1. YTlS2 [R-3m, No. 166]: HISS calculated band gap 2.24 eV
2. NaAcTe2 [R-3m]: DD-r2SCANH calculated band gap 2.86 eV
3. Sc2InGa2N5 [I4mm], on the lattice of Sc2InAl2N5: MS1 calculated band gap 0.86 eV
4. AgInGa4Te2S2Se4 [P2, No. 3]: evGW0@r2SCAN calculated band gap 1.52 eV
5. Ba2PdGe [R3m]: BEEF-vdW calculated band gap 0.00 eV
6. BeMg3SeTe3 [Cm]: DFT-r2SCAN calculated band gap 2.64 eV
7. AgScSO5 [C2/c]: DD-RSH-CAM calculated band gap 6.16 eV
8. TeAsBr [P3m1]: HSE06+D3(BJ) calculated band gap 1.36 eV
9. Nb2PdSi2 [Immm, No. 71], +1.5% uniaxial strain along [100], other dimensions held: DFT-HSE06 calculated band gap 0.00 eV
10. δ′-Ti2N [I41/amd]: DFT-HSE06 calculated band gap 0.00 eV
11. Cu7AgO4 [C2/m, No. 12]: DFT-PBEsol calculated band gap 0.39 eV
12. SrNiAgSi2 [F222, No. 22]: PBEsol+DMFT calculated band gap 0.00 eV